r2SCAN gives Co2Ti3 (P4/mmm) an electronic density of states at the Fermi level N(EF) of 0.71 per eV per atom.
r2SCAN predicts that anti-ThCr2Si2-type Er2BiO2 (I4/mmm) has an electronic density of states at the Fermi level N(EF) of 0.11 per eV per atom.
r2SCAN+rVV10 gives CaSe8Y6 (Fm-3m) an electronic density of states at the Fermi level N(EF) of 0.24 per eV per atom.
r2SCAN predicts that As2CsRh2 (I4/mmm) has an electronic density of states at the Fermi level N(EF) of 0.29 per eV per atom.
r2SCAN gives IrSiU (Pnma) an electronic density of states at the Fermi level N(EF) of 0.45 per eV per atom.
r2SCAN+rVV10 predicts that Tl5NpS4 (C2/m) has an electronic density of states at the Fermi level N(EF) of 0.19 per eV per atom.
r2SCAN predicts that Au4Sc2SnZn (R-3m) has an electronic density of states at the Fermi level N(EF) of 0.44 per eV per atom.
r2SCAN predicts that CaRhSi3 (I4mm) has an electronic density of states at the Fermi level N(EF) of 0.37 per eV per atom.
r2SCAN gives Au5Si3Sr2 (Ibam) an electronic density of states at the Fermi level N(EF) of 0.34 per eV per atom.
r2SCAN gives Ti8PdSn2 (C2/m) an electronic density of states at the Fermi level N(EF) of 0.86 per eV per atom.
r2SCAN predicts that La4IrSn8 (Pmm2) has an electronic density of states at the Fermi level N(EF) of 0.51 per eV per atom.
r2SCAN gives BaPd2PtGa4 (R-3m) an electronic density of states at the Fermi level N(EF) of 0.32 per eV per atom.